SrRuTeO6 (P312), at 20 gigapascals
functional: HSE06
max. atomic spin moment ms: 1.289 μB

FeHCl6 (C2/m), at 2 GPa
functional: r2SCAN+SOC
max. atomic spin moment ms: 2.563 μB
maximum absolute local orbital moment: 0.024 μB

VPtSi (Pnma)
functional: HSE06
remark: not the ground state
max. atomic spin moment ms: 1.330 μB

Cu2FeBr4 (I-42m)
functional: r2SCAN+rVV10
max. atomic spin moment ms: 3.455 μB